Simulation summary

## hexagonal boron nitride, +3% axial strain in the [1-100] direction
DFT-LDA results
strain energy Es: 19.66 meV per atom
applied uniaxial stress (σ > 0 for tension): 25.13 GPa

## magnesium lead oxide MgPbO2 (P4/nmm, #129), +1.6% axial strain in the [001] direction
PET-OMAD-S (machine-learned potential) results
strain energy Es: 0.360 meV per atom
applied uniaxial stress (σ > 0 for tension): 0.342 GPa

## indium gallium aluminum phosphide InGa4AlP6 (R3, #146), (0001) plane strained biaxially by -2%
MACE-MPA-0 (machine-learned potential) results
strain energy Es: 9.478 meV per atom
direction-averaged in-plane stress σip (positive for tension): -3.554 GPa

## NaRuO2 (R-3m), -3% uniaxial strain along [0001]
PET-OMat-S+D3(BJ) (machine-learned potential) results
strain energy Es: 3.959 meV per atom
applied uniaxial stress (σ > 0 for tension): -3.985 GPa

## Ga2AlAsSb2 (P3m1, #156), (0001) plane strained biaxially by +0.5%
DFT (PBEsol) results
strain energy Es: 0.503 meV per atom
direction-averaged in-plane stress σip (positive for tension): 0.598 GPa

## tin silicide SnSi2 (Cm, #8), +1.2% axial strain in the [100] direction
GFN1-xTB (tight binding) results
strain energy Es: 1.011 meV per atom
applied uniaxial stress (σ > 0 for tension): 1.084 GPa

## Al4P2BiSb (Pmm2, #25), +1.2% axial strain in the [010] direction
DFT (PBEsol) results
strain energy Es: 1.017 meV per atom
applied uniaxial stress (σ > 0 for tension): 1.090 GPa

## calcium palladium oxide Ca4PdO6 (R-3c, #167), (0001) plane strained biaxially by -3.6%
PET-MAD-S 1.6 (machine-learned potential) results
strain energy Es: 23.79 meV per atom
direction-averaged in-plane stress σip (positive for tension): -8.894 GPa

## GaP (R-3m), +3.6% biaxial strain in the (0001) plane
MACE-MPA-0 (machine-learned potential) results
strain energy Es: 25.62 meV per atom
direction-averaged in-plane stress σip (positive for tension): 4.884 GPa

## yttrium indium nitride Y3InN4 (R-3m, #166), (0001) in-plane biaxial strain of +2.4%, no out-of-plane cell relaxation
PET-OMat-S+D3(BJ) (machine-learned potential) results
strain energy Es: 19.56 meV per atom
direction-averaged in-plane stress σip (positive for tension): 8.868 GPa

## hafnium zirconium oxide Hf3ZrO8 (Amm2, #38), -0.8% axial strain in the [010] direction
DFT (PBEsol) results
strain energy Es: 0.583 meV per atom
applied uniaxial stress (σ > 0 for tension): -2.002 GPa

## lanthanum iron phosphide LaFe4P12 (Im-3, #204), (001) plane strained biaxially by +2.25%
DFT (PBEsol) results
strain energy Es: 16.22 meV per atom
direction-averaged in-plane stress σip (positive for tension): 8.082 GPa

## CaSO4 (F-43m), +2% uniaxial strain along [111], other dimensions held
PBEsol+D3(BJ) results
strain energy Es: 1.881 meV per atom
applied uniaxial stress (σ > 0 for tension): 1.194 GPa

## silver copper chloride AgCuCl2 (P3m1, #156), (0001) plane strained biaxially by -1.2%
DFT (PBE) results
strain energy Es: 0.842 meV per atom
direction-averaged in-plane stress σip (positive for tension): -0.412 GPa

## SnSiO4 (P2), -1.5% uniaxial strain along [100]
MACE-MPA-0 (machine-learned potential) results
strain energy Es: 0.703 meV per atom
applied uniaxial stress (σ > 0 for tension): -1.011 GPa

## ScTaSbP (P-6m2, #187), +2.4% axial strain in the [1-100] direction
PET-OMat-S (machine-learned potential) results
strain energy Es: 2.717 meV per atom
applied uniaxial stress (σ > 0 for tension): 1.819 GPa